- one HCl molecule on free-standing monolayer h-BN with a ten-atom, two-ring pore whose 8 edge atoms are each terminated by one H, the relaxed defect's two sides differ, and one is called the upper, in its physisorption well on the upper side on the way in: HSE06-D3(BJ) on r²SCAN+rVV10 geometries calculated gap between the highest occupied and lowest unoccupied states at Γ for a sheet supercell of 94 atoms 5.67 eV